Computed values

amorphous In-Ga oxide (In:Ga = 2:1), Ga atom (bonded to 6 O; 3.61 Å from the defect) at interstitial H (charge +1; as a hydroxyl; nearest metals In at 2.4 Å, In at 2.4 Å, In at 3.0 Å, Ga at 3.1 Å and Ga at 3.1 Å)
functional: r²SCAN
remark: such values missed their lab check; a learned potential made the glass
NQCC C_Q for Ga-71: 9.1 MHz
quadrupole asymmetry parameter η: 0.83

amorphous Ga-Zn-O with Ga:Zn = 1:1, Ga atom (bonded to 4 O; 3.70 Å from the defect) at interstitial H (charge -1; as H on metal; nearest metals Zn at 1.6 Å, Zn at 1.7 Å, Ga at 3.2 Å, Ga at 3.2 Å and Ga at 3.5 Å)
functional: r²SCAN
remark: such values missed their lab check; a learned potential made the glass; usually not the lowest form at this charge; includes a lasting rearrangement of the glass
NQCC C_Q for Ga-71: 5.8 MHz
quadrupole asymmetry parameter η: 0.77

amorphous Ga-Zn oxide (Ga:Zn = 5:1), Ga atom (bonded to 4 O; 3.88 Å from the defect) at interstitial H (charge -1; as H on metal; nearest metals Zn at 1.6 Å, Ga at 1.7 Å, Ga at 3.0 Å, Ga at 3.1 Å and Ga at 3.6 Å)
functional: r²SCAN
remark: such values missed their lab check; a learned potential made the glass; usually not the lowest form at this charge
NQCC C_Q for Ga-71: -17.1 MHz
quadrupole asymmetry parameter η: 0.49

amorphous InGaZnO_x (In/Ga/Zn molar ratio 1/4/1), Ga atom (bonded to 4 O at 1.82 to 1.86 Å) (the highest in coupling of 3 such), no defects, quench #3
functional: r²SCAN
remark: such values missed their lab check; a learned potential made the glass
NQCC C_Q for Ga-71: 21.1 MHz
quadrupole asymmetry parameter η: 0.31

amorphous Ga-Zn-O with Ga:Zn = 2:1, Ga atom (bonded to 4 O at 1.80 to 1.99 Å), no defects, quench #4
functional: HSE06 on r2SCAN geometries
remark: such values missed their lab check; a learned potential made the glass
NQCC C_Q for Ga-71: 28.7 MHz

glassy Ga$_2$O$_3$, Ga atom (bonded to 4 O; 3.99 Å from the defect) at interstitial H (charge +1; as a hydroxyl; nearest metals Ga at 2.3 Å, Ga at 2.6 Å, Ga at 2.7 Å, Ga at 2.7 Å and Ga at 2.9 Å)
functional: LAK on r2SCAN geometries
remark: such values missed their lab check; a learned potential made the glass
NQCC C_Q for Ga-71: 7.5 MHz

amorphous In-Ga-Zn oxide (In:Ga:Zn = 1:3:2), Ga atom (with a share of the trapped electrons; neighbours O at 1.84, 1.85 and 1.90 Å; nearest metal Ga at 2.66 Å; 1.54 Å from the defect) at an O vacancy (charge 0; the missing O was bonded to 2 Ga and 1 Zn; nearest metals Ga at 1.5 Å, Ga at 1.6 Å, Zn at 1.9 Å, Ga at 3.5 Å and Zn at 3.5 Å)
functional: LAK on r2SCAN geometries
remark: such values missed their lab check; a learned potential made the glass
NQCC C_Q for Ga-71: 8.7 MHz
quadrupole asymmetry parameter η: 0.46

amorphous InGaZnO_x (In/Ga/Zn molar ratio 1/2/1), Ga atom (bonded to 4 O at 1.82 to 1.91 Å), no defects, quench #5
functional: r²SCAN
remark: such values missed their lab check; a learned potential made the glass
NQCC C_Q for Ga-71: 11.9 MHz
quadrupole asymmetry parameter η: 0.85

amorphous In-Ga oxide (In:Ga = 1:2), Ga atom (bonded to 5 O; 2.70 Å from the defect) at an O vacancy holding two H (charge 0; as two H on metals; the missing O was bonded to 3 Ga; nearest metals Ga at 1.9 Å, Ga at 2.3 Å, Ga at 2.4 Å, Ga at 2.9 Å and Ga at 3.0 Å)
functional: HSE06 on r2SCAN geometries
remark: such values missed their lab check; a learned potential made the glass; the sign means little, as η is near 1
NQCC C_Q for Ga-71: -12.5 MHz

amorphous Ga-Zn oxide (Ga:Zn = 1:5), Ga atom (bonded to 4 O; 3.55 Å from the defect) at an O vacancy (charge +2; the missing O was bonded to 2 Ga and 1 Zn; nearest metals Zn at 2.3 Å, Ga at 2.9 Å, Ga at 2.9 Å, Zn at 3.0 Å and Zn at 3.2 Å)
functional: HSE06 on r2SCAN geometries
remark: such values missed their lab check; a learned potential made the glass; includes a lasting rearrangement of the glass
NQCC C_Q for Ga-71: 12.3 MHz

amorphous In-Ga-O with In:Ga = 3:1, Ga atom (bonded to 5 O; 3.69 Å from the defect) at an O vacancy (charge 0; the missing O was bonded to 2 In and 1 Ga; nearest metals In at 1.6 Å, Ga at 1.6 Å, In at 2.3 Å, In at 3.2 Å and Ga at 3.5 Å)
functional: HSE06 on r2SCAN geometries
remark: such values missed their lab check; a learned potential made the glass
NQCC C_Q for Ga-71: 12.5 MHz

glassy InGaZnO$_4$, Ga atom (neighbours O at 1.83, 1.86 and 1.88 Å; H at 1.56 Å; nearest metal Ga at 2.93 Å; 1.56 Å from the defect) at an O vacancy holding one H (charge -1; as H on metal; the missing O was bonded to 1 In, 2 Ga and 1 Zn; nearest metals Ga at 1.5 Å, Zn at 1.7 Å, In at 2.4 Å, Ga at 2.5 Å and Ga at 2.9 Å)
functional: r²SCAN
remark: such values missed their lab check; a learned potential made the glass; it may ionize in a larger cell; metals trap two of the electrons, and in HSE06 such forms are almost never as stable as charge +1; the sign means little, as η is near 1
NQCC C_Q for Ga-71: -11.5 MHz
quadrupole asymmetry parameter η: 0.99

amorphous In-Ga-O with In:Ga = 1:5, Ga atom (with a share of the trapped electrons; neighbours O at 1.95, 1.96, 1.97 and 2.01 Å; nearest metal Ga at 2.50 Å; 1.85 Å from the defect) at an O vacancy (charge 0; the missing O was bonded to 4 Ga; nearest metals Ga at 1.9 Å, Ga at 1.9 Å, Ga at 2.4 Å, Ga at 2.8 Å and Ga at 3.1 Å)
functional: r²SCAN
remark: such values missed their lab check; a learned potential made the glass; includes a lasting rearrangement of the glass
NQCC C_Q for Ga-71: 23.0 MHz
quadrupole asymmetry parameter η: 0.19

amorphous Ga-Zn-O with Ga:Zn = 1:2, Ga atom (bonded to 4 O; 3.09 Å from the defect) at an O vacancy with one H 2.4 Å away (charge -1; as H on metal; the missing O was bonded to 1 Ga and 3 Zn; the metals nearest to the vacant site are Zn at 1.6 Å, Ga at 1.8 Å, Zn at 2.0 Å, Zn at 2.5 Å and Zn at 3.5 Å)
functional: r²SCAN
remark: such values missed their lab check; a learned potential made the glass; metals trap two of the electrons, and in HSE06 such forms are almost never as stable as charge +1
NQCC C_Q for Ga-71: 18.0 MHz
quadrupole asymmetry parameter η: 0.50

amorphous In-Ga-Zn oxide (In:Ga:Zn = 3:2:1), Ga atom (bonded to 6 O at 1.88 to 2.31 Å), defect-free, quenched sample 6
functional: r²SCAN
remark: such values missed their lab check; a learned potential made the glass
NQCC C_Q for Ga-71: -25.1 MHz
quadrupole asymmetry parameter η: 0.57

amorphous InGaZnO_x (In/Ga/Zn molar ratio 2/3/1), Ga atom (bonded to 4 O; 3.31 Å from the defect) at an O vacancy (charge +2; the missing O was bonded to 2 In, 1 Ga and 1 Zn; nearest metals In at 2.1 Å, Ga at 2.2 Å, In at 2.3 Å, Zn at 2.6 Å and In at 3.2 Å)
functional: LAK on r2SCAN geometries
remark: such values missed their lab check; a learned potential made the glass
NQCC C_Q for Ga-71: -12.5 MHz

amorphous InGaZnO_x (In/Ga/Zn molar ratio 3/1/1), Ga atom (bonded to 5 O at 1.85 to 2.31 Å), no defects, quench #6
functional: r²SCAN
remark: such values missed their lab check; a learned potential made the glass
NQCC C_Q for Ga-71: -21.2 MHz
quadrupole asymmetry parameter η: 0.73

amorphous In-Ga-Zn oxide (In:Ga:Zn = 5:1:6), Ga atom (bonded to 4 O; 3.84 Å from the defect) at an O vacancy (charge +2; the missing O was bonded to 2 In and 2 Zn; nearest metals Zn at 2.2 Å, In at 2.2 Å, Zn at 2.6 Å, In at 2.6 Å and Ga at 3.3 Å)
functional: r²SCAN
remark: such values missed their lab check; a learned potential made the glass
NQCC C_Q for Ga-71: -7.7 MHz
quadrupole asymmetry parameter η: 0.70

amorphous InGaZnO_x (In/Ga/Zn molar ratio 2/1/3), Ga atom (bonded to 4 O; to 5 O without the defect; 3.48 Å from the defect) at an O vacancy holding one H (charge -1; as H on metal; the missing O was bonded to 3 In and 1 Zn; nearest metals In at 2.0 Å, In at 2.1 Å, Zn at 2.4 Å, Zn at 3.2 Å and Zn at 3.2 Å)
functional: HSE06 on r2SCAN geometries
remark: such values missed their lab check; a learned potential made the glass; it may ionize in a larger cell; metals trap two of the electrons, and in HSE06 such forms are almost never as stable as charge +1; includes a lasting rearrangement of the glass
NQCC C_Q for Ga-71: 21.0 MHz

amorphous In-Ga-Zn oxide (In:Ga:Zn = 4:1:1), Ga atom (bonded to 4 O; 2.35 Å from the defect) at an O vacancy holding two H (charge 0; as two H on metals; the missing O was bonded to 4 In; nearest metals In at 2.1 Å, In at 2.2 Å, In at 2.3 Å, In at 2.4 Å and Ga at 3.2 Å)
functional: LAK on r2SCAN geometries
remark: such values missed their lab check; a learned potential made the glass
NQCC C_Q for Ga-71: 14.5 MHz